First-principles data

intermetallic V2Pd5Pt (I4/mmm, No. 139) / SCAN (remark: doubtful: it includes the strain energy of another functional's geometry) / energy of mixing ΔE_mix (reference states: VPt3 and VPd3, both in space group Pm-3m): -28.41 meV atom⁻¹